DFT results

r2SCAN run on orthorhombic Al2LaPd5 (No. 71) finished: absorption of a small sphere in water (400 to 700 nm) = 16 μm²/μm³, absorption of a small sphere in water (700 to 1350 nm) = 5.3 μm²/μm³